First-principles data

Within r2SCAN+rVV10, ErCsGeSe₃ [#11] is found to have a distance to the next valence band of 0.39 eV.
CuBaH₃ [#36] was studied in DFT (r2SCAN), where its distance to the next valence band equals 0.15 eV.
Within r2SCAN+rVV10, Se₂Br [#12] is found to have a distance to the next valence band of 0.67 eV.
CuCsC₂ [#131] was studied in DFT (r2SCAN), where its distance to the next valence band equals 0.00 eV.
Cs2Sc2HfS6 [C2/m] was studied in r2SCAN+rVV10, where its distance to the next valence band equals 0.00 eV.
Ag₃Ge₅P₆ [#217] was studied in DFT (r2SCAN), where its distance to the next valence band equals 0.53 eV.
Ag₂SrGeSe₂S₂ [#5] was studied in DFT (r2SCAN), where its distance to the next valence band equals 1.63 eV.
C38H20N4O2 [P-1] was studied in r2SCAN+rVV10, where its distance to the next valence band equals 0.00 eV.
rocksalt lanthanum mononitride [#225] was studied in DFT (r2SCAN), where its distance to the next valence band equals 0.11 eV.
Within r2SCAN+rVV10, ZnHgSe₂ [#31] is found to have a distance to the next valence band of 0.05 eV.
Within r2SCAN+rVV10, SnZnRb₂Br₆ [#148] is found to have a distance to the next valence band of 1.19 eV.
Within DFT (r2SCAN), NbSrH₅ [#58] is found to have a distance to the next valence band of 0.00 eV.
YP5O14 [P1] was studied in DFT (r2SCAN), where its distance to the next valence band equals 0.02 eV.
Within DFT (r2SCAN), AuYSe₂ [#46] is found to have a distance to the next valence band of 0.13 eV.
Within DFT (r2SCAN), BaMg(CO3)2 [R-3] is found to have a distance to the next valence band of 0.13 eV.
Sm₃PrS₆ [#11] was studied in r2SCAN+rVV10, where its distance to the next valence band equals 0.36 eV.
Mg₂CaSrF₈ [#82] was studied in DFT (r2SCAN), where its distance to the next valence band equals 0.00 eV.
Within r2SCAN+rVV10, Bi₄RuI₂ [#87] is found to have a distance to the next valence band of 0.16 eV.
CsP₇ [#57] was studied in r2SCAN+rVV10, where its distance to the next valence band equals 0.11 eV.
Within r2SCAN+rVV10, ZnIn2SnAs4 [I-42m] is found to have a distance to the next valence band of 0.00 eV.
Within DFT (r2SCAN), ThLi₂P₂ [#164] is found to have a distance to the next valence band of 0.00 eV.
C₈H₅Cl₂NO [#14] was studied in r2SCAN+rVV10, where its distance to the next valence band equals 0.00 eV.
Within DFT (r2SCAN), Pr6N3S4Br [Pnma] is found to have a distance to the next valence band of 0.00 eV.
Within DFT (r2SCAN), Cr₂InRbO₈ [#12] is found to have a distance to the next valence band of 0.08 eV.